First-principles data

We ran r²SCAN on a (11-20)-oriented surface of YScSe2 (space group P-3m1, no. 164) (slab thickness = 9.5 Å) and found that its work function is 2.8 eV. When the (101) surface of W3B2 (space group P4/mbm) (5.6 Å film) is calculated with HSE06, the work function is 4.2 eV. We ran PBEsol on a (001)-oriented surface of PtSbAs (space group P213, no. 198) (slab thickness = 9.3 Å) and found that its work function is 4.9 eV. When a (10-11) film of Al (about 11 Å thick) is calculated with r²SCAN, the work function is 4.2 eV. When the (100) surface of Ta3Pd (space group Cmmm) (5.2 Å film) is calculated with r2SCAN+SOC, the work function is 3.9 eV. When a (100)-oriented surface of Au3Ag2In (space group Pmmn, no. 59) (slab thickness = 9.6 Å) is calculated with WC, the work function is 4.8 eV. We ran r2SCAN+rVV10 on a (100)-oriented surface of LaCo2AsN (space group Cmcm, no. 63) (slab thickness = 3.7 Å) and found that its work function is 3.3 eV. When a (10-10)-oriented surface of V2W (space group P-3m1, no. 164) (slab thickness = 7.3 Å) is calculated with PBEsol, the work function is 3.9 eV. When a (110)-oriented surface of RuPdAs (space group F-43m, no. 216) (slab thickness = 10.1 Å) is calculated with LDA, the work function is 5.0 eV. We ran PBEsol on a (001)-oriented surface of Ti4C2O (space group C2/m, no. 12) (slab thickness = 13.9 Å) and found that its work function is 4.4 eV. When a (10-10) thin film of Y3NiIn5 (slab thickness of about 13 Å, indexed in the ordered cell, In atoms nearest the surface replaced with Ga) is calculated with LDA, the work function is 3.4 eV. When a (101) thin film of Ca2ScPd3 (around 10 Å in thickness, indices relative to the ordered structure's axes) is calculated with MVS, the work function is 3.2 eV.